[r²SCAN+rVV10] Si(100)-(2×1):Cl with one Cl per dimer atom, methylsilane adsorbed, supercell area of 1.18 nm²: shortest distance from the molecule's Si to the surface's Cl = 3.71 Å